First-principles data

lanthanum titanium aluminum oxide (La₃TiAl₂O₉) [#65] (+1.6% biaxial strain in the (001) plane) was studied in DFT-PBEsol, where its average DOS within approximately ±0.4 eV of the Fermi level equals 0.257 states/eV per atom, its spin polarization near the Fermi level equals 35.56 %, its largest single-site spin moment (m_max) equals 0.627 μB, its total energy per atom referenced to zero strain equals 6.070 meV/atom and its ⟨σ∥⟩ (tension positive) equals 5.551 GPa.
the Th-Co-Al compound ThCoAl₄ [#63] was studied in AM05, where its average DOS within approximately ±0.4 eV of the Fermi level equals 0.416 states/eV per atom.
Se2MoO9 [Cmmm] (at 6 GPa) was studied in DFT-PBE (remark: doubtful), where its average DOS within approximately ±0.4 eV of the Fermi level equals 0.232 states/eV per atom.
tantalum germanide (TaGe₂) [#62] (on the lattice of MoGe2) was studied in DFT-PBE, where its average DOS within approximately ±0.4 eV of the Fermi level equals 0.454 states/eV per atom.
hafnium zirconium titanium sulfide (Hf₂Zr₂TiS₁₀) [#166] was studied in DFT-PBEsol, where its average DOS within approximately ±0.4 eV of the Fermi level equals 0.305 states/eV per atom.
cobalt nickel silicide (CoNi₄Si₁₀) [#12] (+0.5% biaxial strain in the (001) plane) was studied in DFT-PBEsol, where its average DOS within approximately ±0.4 eV of the Fermi level equals 0.222 states/eV per atom, its total energy per atom referenced to zero strain equals 0.362 meV/atom and its ⟨σ∥⟩ (tension positive) equals 1.121 GPa.
Within WC, hafnium tantalum vanadium carbide (HfTaVC₃) [#15] is found to have an average DOS within approximately ±0.4 eV of the Fermi level of 0.421 states/eV per atom.
Within RPBE, zirconium tantalum molybdenum silicide (ZrTa₂MoSi₈) [#21] is found to have an average DOS within approximately ±0.4 eV of the Fermi level of 0.369 states/eV per atom.
the Mo-Co-Al compound MoCoAl₁₀ [#148] (+2.4% biaxial strain in the (0001) plane, other dimensions held) was studied in DFT (LDA), where its average DOS within approximately ±0.4 eV of the Fermi level equals 0.487 states/eV per atom, its total energy per atom referenced to zero strain equals 11.71 meV/atom and its ⟨σ∥⟩ (tension positive) equals 5.106 GPa.
AuAlS2 [P4/mmm] (+0.5% biaxial strain in the (010) plane) was studied in DFT (LDA), where its average DOS within approximately ±0.4 eV of the Fermi level equals 0.329 states/eV per atom.
Within LAK, Ta₄InTe₄Se₄ [#216] (remark: doubtful: the average over energy may be far from the value at the Fermi level itself, and can even change the other way) is found to have an average DOS within approximately ±0.4 eV of the Fermi level of 0.597 states/eV per atom.
Within PBE+D3(BJ), niobium rhenium tin sulfide (NbReSn₂S₈) [#25] is found to have an average DOS within approximately ±0.4 eV of the Fermi level of 0.345 states/eV per atom.
Within r²SCAN+rVV10, thallium silver indium hydride (Tl₄AgInH₈) [#65] is found to have an average DOS within approximately ±0.4 eV of the Fermi level of 0.199 states/eV per atom.
WSiC₂ [#8] (-1.6% biaxial strain in the (001) plane) was studied in DFT-r2SCAN, where its average DOS within approximately ±0.4 eV of the Fermi level equals 0.308 states/eV per atom, its total energy per atom referenced to zero strain equals 9.871 meV/atom and its ⟨σ∥⟩ (tension positive) equals -8.495 GPa.
Ta2Mo2S5Se3 [Pm] (+3% shear strain between [100] and [010]) was studied in PBE+D3(BJ) (remark: doubtful), where its average DOS within approximately ±0.4 eV of the Fermi level equals 0.464 states/eV per atom.
WGeSi [C2/m] was studied in LAK, where its average DOS within approximately ±0.4 eV of the Fermi level equals 0.128 states/eV per atom.